DFT results

| Crystal | Case | Theory | Remark | Effective coordination number of Se | Average length of bonds to Se [Å] |
|---|---|---|---|---|---|
| antipolar orthorhombic (Pbca) Hf0.5Zr0.5O2 with Se on 6.25% of the anion sites | stress-free, Hf₁₆Zr₁₆O₆₀Se₄ SQS supercell, one configuration | r2SCAN+rVV10 | the antipolar phase is strongly distorted | 4.1 | 2.676 |
| rock salt Zn0.67Mg0.33O with Se on 8.33% of the anion sites | stress-free, Zn₃₂Mg₁₆O₄₄Se₄ SQS supercell, one configuration | r2SCAN+rVV10 | - | 5.8 | 2.454 |